| Crystal | Symmetry | System | Functional | Remark | Result |
|---|---|---|---|---|---|
| ZrSSe | P2/m | neutral S-on-Se antisite, 24-atom cell | r2SCAN+D3(BJ) | - | mean outward relaxation of the nearest neighbours around the defect -0.024 angstrom; largest host-atom relaxation distance 0.025 angstrom |
| CsPbInCl₆ | P312 | - | PET-OMat-S (machine-learned potential) | - | heat of formation -1.56 eV/atom |
| Pb₆S₃Se₂Te | P-3m1 | neutral selenium-on-sulfur antisite (Se_S) (site 2 of 2), 36-atom simulation cell | HSE | - | mean outward relaxation of the nearest neighbours around the defect 0.058 angstrom; largest host-atom relaxation distance 0.058 angstrom |
| EuCl₂ (europium(II) chloride) | Pnma | neutral interstitial chlorine (Clᵢ), 24-atom simulation cell | HSE | doubtful: the cells may differ in a second way, such as a distortion that only some of them made, so their differences needn't come from the stated change | calculated width of the largest electronic gap close to EF 3.337 eV; calculated energy gap between occupied and unoccupied states 0.097 eV |
| Ge₄SeTe₃ | Pm | - | r²SCAN | - | unit-cell parameter a 4.369 angstrom; lattice parameter b 8.236 angstrom; unit-cell edge length c 6.025 angstrom |
| Lu₃AlO₆ | R-3 | neutral aluminum-on-lutetium antisite (Al_Lu), 40-atom supercell, elemental reference states | r²SCAN | doubtful | E_form 2.84 eV |
| orthorhombic copper germanate | - | gold-for-germanium substitution (Au_Ge), 1 out of 6 | r2SCAN+rVV10 | not the ground state; doubtful: the cells may be in different spin or electronic states, so their differences needn't come from the stated change | total spin moment per cell 3 μ_B |
| Ta4Mn5Al | P4/mmm | neutral Al vacancy, 40-atom cell | r²SCAN | doubtful | total spin moment per cell 18.31 μ_B |
| Sr₂LaLuF₁₀ | C2 | - | r²SCAN | - | average bond length from Lu to its 8 closest atoms 2.249 angstrom; average bond length from La to its 8 closest atoms 2.389 angstrom |
| Zn4SiGeSe8 | I-4 | - | PET-OMAD-S (machine-learned potential) | - | bulk modulus B 49 GPa |
| ZrAg5 | P4/mmm | (110) surface, 4.1 Å film | HSE | - | calculated band gap 0.00 eV |
| Zr₄NiP | P4/mcc | - | r²SCAN | - | heat of formation -0.71 eV/atom |
| Hf₂TiMo₃N₆ | P1 | neutral vacant hafnium site (Va_Hf) (site 1 of 2), 36-atom simulation cell | optPBE-vdW | - | density of states within about 0.4 eV of the Fermi energy 0.344 states/eV per atom |
| CaFe₂Ni₃ | P6/mmm | - | BEEF-vdW | - | density of states within about 0.4 eV of the Fermi energy 0.812 states/eV per atom; spin polarization P close to the Fermi level -63.91 %; max. atomic spin moment ms 2.747 μ_B |
| Y₂ScN₃ | P-3m1 | - | HSEsol | - | calculated smallest valence-to-conduction band gap at the same k-point 1.550 eV |
| AgRh₃Pt₅ | Fmm2 | - | GGA-PBEsol | - | heat of formation 0.06 eV/atom |